DFT results

According to r2SCAN meta-GGA, B1 yttrium monoselenide ((001) biaxial strain, ε = +1%) has a resistivity times mean free path, ρλ (in the basal plane) of 10.96 10⁻¹⁶ Ω m², a resistivity times mean free path, ρλ (along c) of 10.67 10⁻¹⁶ Ω m², an energy relative to the unstrained cell of 3.352 meV/atom and a mean in-plane stress, positive in tension of 2.131 GPa. According to DFT (PBEsol), B2 cobalt aluminide in Pm3̄m (-1.5% equibiaxial strain in (001), other strain components zero) has a resistivity times mean free path, ρλ (in the basal plane) of 17.73 10⁻¹⁶ Ω m², a resistivity times mean free path, ρλ (along c) of 14.59 10⁻¹⁶ Ω m², an energy relative to the unstrained cell of 7.394 meV/atom and a mean in-plane stress, positive in tension of -7.266 GPa.